First-principles data

We ran PET-OMat-S (machine-learned potential) on Y2ScInN4 in Pmm2 and found that its compression modulus is 163 GPa. When orthorhombic Zn4Ag3CuLi in Imm2, orthorhombic ((010) in-plane biaxial strain of +0.5%) is calculated with HSE, the calculated VBM–CBM gap is 0.00 eV. We ran vdW-DF2 on rhombohedral CSe2 in R-3c, rhombohedral and found that its cell volume per atom is 32.8 Å3/atom. When orthorhombic Ru6TaTi5 in Cmmm, orthorhombic ((100) in-plane biaxial strain of -3%) is calculated with GGA-PBEsol, the DOS within ~0.4 eV of E_F is 0.479 states/eV per atom, the ΔE vs. the undeformed cell is 38.76 meV/atom and the average of the two in-plane principal stresses (tension taken as positive) is -14.70 GPa.